ordered Ga0.5Al0.5Sb in R3m, uniaxial ε_[11-20] = -4.5%, ε_⊥ = 0 | GGA-PBEsol (remark: doubtful: the gap is so narrow that the bands may be inverted) | hole mass (harmonic mean over directions): 0.082 m_e
scandium niobate in Cmmm, under biaxial strain of -2.4% in the (010) plane | GGA-PBEsol | hole mass (harmonic mean over directions): 2.284 m_e